First-principles data

Calculations on O_Sb at the (111) intrinsic stacking fault in InSb in F$\bar{4}$3m (charge +1) with PBEsol on rescaled r2SCAN geometries (VASP) (remark: not checked against measurements; the reference site may not be converged; uncertain by about 0.005 eV from the potential step across the fault) yield a dopant segregation energy at the site closest to the fault plane, taken from the side of the polar fault with the lower dopant energy, negative values meaning segregation is favored of -0.058 eV. With r2SCAN molecular dynamics, we obtain for the recoil ejection of OH from the surface of Si$_{0.5}$Ge$_{0.5}$(100)-2×1:H (one per dimer atom) + O (13.1 per nm²) (kick along the outward normal to the group OH as a whole, which has 1 O-Si bond to the surface and whose O lies 0.26 Å below the highest atom, 1.22 nm² cell at 0 K) (remark: not checked against measurements) an outward translational energy of desorbed OH (estimated, 7.268 eV recoil) of 0.51 eV and an outward translational energy of desorbed OH (estimated, 8.484 eV recoil) of 2.06 eV. With RPBE on r2SCAN geometries, we obtain for Sb migration by the vacancy mechanism in WC in P-6m2 (on W's site, paired with a vacancy of W) (remark: the same calculation in r2SCAN missed its lab check) a diffusion activation energy at constant vacancy concentration of 3.31 eV. Calculations on Sn at the coincidence interface of Ir(111) with N-terminated TiN(111) (one solute atom per 1.02 nm², matched at 16:13 surface cells, rotated by 13.9°, TiN strained by 0.8% and 0.8%) with r2SCAN (remark: this method missed its lab check; an idealized interface, with no sites tried inside the TiN) yield a Rice-Wang change in work of separation per solute atom, solute on the TiN fracture surface (negative if embrittling) of -0.69 eV and a change in work of separation per unit area, solute on the TiN fracture surface of -0.11 J m⁻². Calculations on an O atom (bonded to 1 In, 1 Ga and 1 Zn; to 1 In, 1 Ga and 2 Zn without the defect; 3.40 Å from the defect) at interstitial H (charge -1; as a hydroxyl; nearest metals Zn at 2.2 Å, Zn at 2.4 Å, In at 2.5 Å, Zn at 2.7 Å and In at 2.7 Å) in amorphous multicomponent oxide with In, Ga and Zn cations in a mole ratio of 5:1:6 with r2SCAN (remark: not checked against measurements; a learned potential made the glass; it may ionize in a larger cell; metals trap two of the electrons, and in HSE06 such forms are almost never as stable as charge +1; without the cell's charged background, about 0.2 eV higher per unit of positive charge; with the core hole its sign may differ) yield an initial-state O 1s core-level binding energy shift relative to the O average in the defect-free film of 0.37 eV and an O 1s BE shift (initial state only, same atom, defective minus pristine) of -0.52 eV. Calculations on the La–Y complex (La$_\text{Hf}$–Y$_\text{Zr}$) in ZrHfO$_{4}$ in Pc (polar orthorhombic phase, Hf and Zr in alternate (001) planes, charge -1, spin 1/2, about C1 symmetry, nucleus: Zr with 7 O at 2.04 to 2.22 Å, 3.19 Å from the atom with the most spin) with PBEsol on HSE06 geometries (remark: this charge is never the stable one; the defect's images may have set the spin's place) yield a quadrupolar coupling constant of ⁹¹Zr of 18.7 MHz and a Voronoi spin population of the atom of -0.005 electrons. Calculations on the gas-phase protolysis Nb(NH2)3F2 + NH3 → Nb(NH2)4F + HF with ωB97M-V//ωB97X-D3(BJ) (remark: this method missed its lab check on transition metals' reaction enthalpies) yield an enthalpy change from reactants to products at 298 K of 102.6 kJ mol⁻¹, a reaction free energy ΔG at 100 °C and 1 bar of 104.0 kJ mol⁻¹, a reaction free energy ΔG at 200 °C and 1 bar of 104.3 kJ mol⁻¹, a reaction free energy ΔG at 300 °C and 1 bar of 104.5 kJ mol⁻¹ and a reaction free energy ΔG at 400 °C and 1 bar of 104.6 kJ mol⁻¹. With HSE06 ΔSCF on r2SCAN+rVV10 geometries, we obtain for a Cl atom (bonded to Al of the surface; one of 2 alike) of reacted WOCl4 (split into Cl2OW (on Al and O) and 2 × Cl (on Al)) on clean α-Al$_{2}$O$_{3}$(0001) surface (coverage 0.73 per nm²) (remark: its lab check passed, but had no case like this; other products may be lower) a binding energy E$_{b}$ of the chlorine 2p3/2 level with respect to the vacuum level of the surface without adsorbates (calibrated to one measured line) of 202.95 eV. With r2SCAN on HSE06 geometries, we obtain for the In–Se complex (In$_\text{Si}$–Se$_\text{Si}$) in diamond cubic Si in Fd$\bar{3}$m (charge 0, spin 1/2, about C3v symmetry) (remark: probably depends on the cell's size) a total indium spin population of 0.02 electrons, a total selenium spin population of 0.03 electrons and a total silicon spin population of 0.96 electrons. With DD-PBE0, we obtain for one F atom replacing one O atom in a-InGaZnO$_{4}$ cooled at a rate of 3 K ps⁻¹ (at an O site originally bonded to Ga at 1.90 Å, Zn at 1.92 Å, Zn at 2.01 Å, In at 2.30 Å) (remark: a learned potential made the glass; not checked against measurements; one site in one model; includes a lasting rearrangement of the glass) a Fermi level, counted upwards from the conduction band minimum, at which the ion takes two electrons and parts into a neutral O vacancy and a distant ion (charge +1) of 0.17 eV. Calculations on the Al–Zn complex (Al$_\text{Ga}$–Zn$_\text{Ga}$) in wurtzite GaN in P6$_{3}$mc (net spin 1 μB at charge 0 and 0 μB at charge -1) with r2SCAN (remark: depends on the cell's size; this method missed its lab check) yield a charge-state transition level (0/-) referenced to the VBM of 0.16 eV and a charge-state transition level (0/-) under the CBM of 2.20 eV. With PBE0-D4//rev-vdW-DF2, we obtain for CdBr$_{2}$(cr) (layered structure, space group P63mc, 2 formula units per primitive cell) (remark: the same calculation in rev-vdW-DF2 missed its lab check on differences between like compounds; melting and decomposition are ignored) a vapour pressure at 25 °C expressed as log₁₀(p/Pa) of -15.6, a vapour pressure at 350 °C expressed as log₁₀(p/Pa) of -0.4, a vapour pressure at 400 °C expressed as log₁₀(p/Pa) of 0.6, a vapour pressure at 450 °C expressed as log₁₀(p/Pa) of 1.5 and a sublimation temperature at 1 Torr vapor pressure of 764 K. With r2SCAN, we obtain for an O atom (bonded to 1 Ga and 2 Zn; to 1 Ga and 3 Zn without the defect; 2.11 Å from the defect) at an O vacancy (charge +2; the missing O was bonded to 1 Ga and 3 Zn; nearest metals Zn at 2.1 Å, Ga at 2.3 Å, Zn at 2.5 Å, Zn at 2.7 Å and Zn at 2.9 Å) in gallium zinc oxide (amorphous, 1 Ga per 2 Zn) (remark: such values missed their lab check; a learned potential made the glass; includes a lasting rearrangement of the glass; the sign means little, as η is near 1) a NQCC C_Q for ¹⁷O of -3.44 MHz and an asymmetry parameter η of the electric field gradient tensor of 0.99. Calculations on Ruddlesden-Popper Ca5Ti4O13 (stress-free, space group Cmc21, the ideal Ruddlesden-Popper cell's axes a ≤ b) with LDA (remark: not checked against measurements; the cell is polar, so this may be a frozen ferroelectric's response) yield an ionic polarisation using formal charges of 7.0 μC cm⁻². Calculations on O_i in a-In$_{2}$O$_{3}$ (at a site where it rests at charge 0 as a peroxide ion, with O bonded to In at 2.12 Å, In at 2.20 Å, and O bonded to In at 2.17 Å, In at 2.21 Å, Fermi level at the conduction band minimum, against ½O2) with DD-PBE0 (remark: a learned potential made the glass; not checked against measurements, and a related check on crystals missed; a single hole may be bound too weakly; one site in one model; includes a lasting rearrangement of the glass) yield an E^f (q = -1) of 0.41 eV. With ωB97X-D3(BJ), we obtain for the product complex of the gas-phase ligand exchange Hf(N(CH3)2)3Cp + AlCl3 → Hf(N(CH3)2)2CpCl + Al(N(CH3)2)Cl2 (singlet) an aluminum–nitrogen distance for the bond that the reaction forms of 1.89 Å and a Mayer bond order of the Al–N bond formed in the reaction of 0.74. With HSE06-D3//r2SCAN+rVV10, we obtain for WCl$_{5}$ on the unpassivated (10$\bar{1}$0) face of wurtzite ZnO (coverage 0.75 per nm², intact) (remark: not checked against measurements; a bond of the surface opens) a ΔE$_{ads}$ (negative means binding) of -3.93 eV. Calculations on a single W atom adsorbed at a close-packed step of Ta(110) with PBEsol yield a ΔE(terrace → step foot) of -1.303 eV. With r2SCAN, we obtain for a Ga atom (neighbours O at 1.86, 1.91, 2.02 and 2.07 Å; nearest metal Ga at 2.82 Å; 1.81 Å from the defect) with the most spin in its sphere at an O vacancy with one H 3.3 Å away (charge 0; as H on metal; the missing O was bonded to 3 Ga; the metals nearest to the vacant site are Ga at 1.4 Å, Ga at 1.8 Å, Ga at 2.2 Å, Ga at 3.2 Å and Ga at 3.6 Å) in indium gallium oxide (amorphous, 1 In per 5 Ga) (remark: not checked against measurements; a learned potential made the glass; this method's Ga and In couplings were 30 to 70% too small in two measured radicals; the isotropic part lacks core polarization; this form is never the stable one in HSE06) an isotropic average Tr(A)/3 of the ⁶⁹Ga hyperfine tensor of 1765 MHz, a smallest-magnitude principal value of the ⁶⁹Ga hyperfine tensor of 1703 MHz, an intermediate-magnitude principal component of the gallium-69 hyperfine interaction of 1704 MHz and a largest-magnitude principal component of the gallium-69 hyperfine interaction of 1888 MHz. Calculations on the B–Sc complex (B$_\text{Mg}$–Sc$_\text{Mg}$) in periclase (MgO) (charge +1, spin 1/2, about Cs symmetry, nucleus: O with 4 Mg at 1.98 to 2.12 Å and 1 Sc at 2.04 Å, 2.76 Å from the atom with the most spin, mean of 2 alike) with HSE06 yield a l = 1 component of the spin population in the atom's PAW sphere of 0.022 electrons. Calculations on an O atom (bonded to 2 In and 1 Zn; 3.46 Å from the defect) at interstitial H (charge +1; as a hydroxyl; nearest metals Zn at 2.4 Å, In at 2.5 Å, Zn at 2.5 Å, In at 2.9 Å and Zn at 3.1 Å) in indium zinc oxide (amorphous, 2 In per 1 Zn) with HSE06 on r2SCAN geometries (remark: such values missed their lab check; a learned potential made the glass) yield a NQCC C_Q for ¹⁷O of -4.67 MHz. With PBEsol ΔSCF on r2SCAN+rVV10 geometries, we obtain for a Cl atom (bonded to W, and to 2 Ru of the surface) of intact adsorbed WCl5 on Ru(0001) slab with an ordered (2×2) overlayer of O adatoms in threefold hcp positions (¼ monolayer) (coverage 0.99 per nm²) (remark: its lab check passed, but had no case like this) an E$_{B}$(Cl 2p3/2) (E$_{F}$ = 0, calibrated to one experimental line) of 199.11 eV. With LAK ΔSCF on r2SCAN geometries, we obtain for a Zn atom (with a share of the trapped electrons; neighbours O at 2.01, 2.10 and 2.11 Å; nearest metal Ga at 2.40 Å; 1.58 Å from the defect) at an O vacancy with one H 2.5 Å away (charge -1; as H on metal; the missing O was bonded to 2 Ga and 2 Zn; the metals nearest to the vacant site are Zn at 1.6 Å, Ga at 2.1 Å, Ga at 2.2 Å, Zn at 2.4 Å and Ga at 3.6 Å) in amorphous Ga-Zn oxide (Ga:Zn = 2:1) (remark: not checked against measurements; a learned potential made the glass; metals trap two of the electrons; without the cell's charged background, about 0.2 eV higher per unit of positive charge) a Zn 2p core-level binding energy shift relative to the Zn average in the defect-free film of -0.10 eV. Calculations on the band of the Si-N stretch of NH2 bonded to Si (mixed with the motion of the slab's own bonds; 2 modes per cell) at the reacting site after the step N-H* + Ru(EtCp)(dmpd) → N-Ru(EtCp)* + Hdmpd (dmpd = 2,4-dimethylpentadienyl) on β-Si$_{3}$N$_{4}$(0001) functionalized with NH$_{2}$ at 6.0/nm² and NH at 6.0/nm² (1.5 nm² cell) with r2SCAN+rVV10 (remark: the product may have lower forms) yield a mean length of the bonds involved in the stretch of 1.716 Å, a Cartesian spring constant between the bonded atoms along the internuclear axis of 21.2 eV/Å² and a weight of the assigned motion in the band of 78 %. With rev-vdW-DF2, we obtain for Si$_{2}$H$_{6}$* dissociation into SiH$_{3}$SiH$_{2}$* and H* on the Si-terminated (112) surface of tetragonal MoSi$_{2}$ with 16.9 preadsorbed F atoms per nm² (1.24 nm² cell) (remark: this method missed its lab check on clean surfaces' barriers; the surface itself rearranges; the layer has a lower arrangement that the search missed; the layer rearranges into a higher form than its reference, and a lower one may exist; may include a further rebuilding of the surface) an activation energy (E$_{a}$) relative to the adsorbed reactant state of 1.29 eV. Calculations on the reaction Hf(NH3)CpCl2* → Hf(NH2)CpCl2* + H* on Hf/N-terminated HfN(100) with rev-vdW-DF2 (remark: the barrier may be too low, as DFT didn't follow the whole path) yield a stretched N-H bond length in the TS geometry (bond breaking) of 1.34 Å, a magnitude of the imaginary vibrational wavenumber at the saddle point, slab kept rigid of 1284 1/cm, a net Bader charge on the adsorbate in the activated complex of -0.64 e and a ZPE correction to E$_{a}$,fwd of -0.18 eV. With ωB97M-V/SMD//B3LYP-D4, we obtain for the cleavage of the Si–O bond by aqueous F⁻ in the SiF$_{3}$-OSi(OH)$_{3}$ cluster model of SiO$_{2}$ (4 further explicit waters, etchant at 1 mol/L, associative path) (remark: this method missed its lab check) a ΔG of the reactant complex vs. separated reactants (25 °C) of 0.4 kJ mol⁻¹, a first transition-state free energy referenced to the reactants at infinite separation (silicon–fluorine bond formation, 25 °C) of 3.5 kJ mol⁻¹, a Gibbs energy change from the separated reactants to the first intermediate (adduct) at 25 °C of -45.2 kJ mol⁻¹, a Gibbs free energy of TS2 (Si–O bond formation) relative to the separated reactants at 25 °C of -29.4 kJ mol⁻¹, a Gibbs free energy change from the separated reactants to the second intermediate, an adduct, at 25 °C of -43.5 kJ mol⁻¹ and a ΔG(INT3, adduct) vs. separated reactants at 25 °C of -5.2 kJ mol⁻¹. Calculations on the splitting of adsorbed IrCl into iridium and chlorine adatoms on the (111) face of iridium already covered with 3.9 nitrogen atoms per square nanometer (1.03 nm² cell) with rev-vdW-DF2 (remark: this method missed its lab check on clean surfaces' barriers) yield an activation energy (E$_{a}$) relative to the adsorbed reactant state of 1.39 eV, a reverse E$_{a}$ relative to isolated adsorbed products of 0.37 eV and a difference in gas-referenced transition-state energy between the covered and clean surfaces (covered − clean) of 0.84 eV. Calculations on the 12 O atoms (those within 4 Å of the defect) at an O vacancy holding one H (charge +1; as H on metal; the missing O was bonded to 1 In and 2 Ga; nearest metals Ga at 1.8 Å, In at 2.2 Å, Ga at 2.5 Å, Ga at 3.4 Å and Ga at 3.8 Å) in amorphous multicomponent oxide with In, Ga and Zn cations in a mole ratio of 2:3:1 with r2SCAN (remark: not checked against measurements; a learned potential made the glass; without the cell's charged background, about 0.2 eV higher per unit of positive charge) yield a site-averaged initial-state O 1s CLBE shift relative to the same sites without the defect of -0.09 eV. With r2SCAN+rVV10, we obtain for the band of the rock of CH3 bonded to Si (the 3rd highest in wavenumber of 3 such; one mode per cell) at the reacting site after the step SiMe3Cl → SiMe3* + Cl* on bare TiN(100) (1.2 nm² cell) (remark: not checked against measurements; the product may have lower forms) an IR intensity per cell with the field normal to the surface of 0.0 km/mol. Calculations on the gas-phase addition MoO2(acac)2 + BH3 → MoH(O)(BH2O)(acac)2 (acac: acetylacetonate) with transition-state theory with Eckart tunneling on PW6B95-D3(BJ)//ωB97X-D3(BJ) (remark: not checked against measurements; overstated, as the saddle lies below the reactants; may be far slower at low pressure) yield a decadic logarithm of the reaction rate constant in cm³ per molecule per second at 100 °C in the high-pressure limit of -9.3, a decadic logarithm of the reaction rate constant in cm³ per molecule per second at 200 °C in the high-pressure limit of -9.7, a decadic logarithm of the reaction rate constant in cm³ per molecule per second at 300 °C in the high-pressure limit of -10.3 and a decadic logarithm of the reaction rate constant in cm³ per molecule per second at 400 °C in the high-pressure limit of -10.7. Calculations on Zr(MeCp)2 adsorbed on Al-terminated D023-ZrAl3(110) with r2SCAN+rVV10//rev-vdW-DF2 (remark: the same calculation in rev-vdW-DF2 missed its lab check) yield a reaction energy of formation from solid zirconium, gaseous CH$_{4}$ and gaseous H$_{2}$ of 10.95 eV.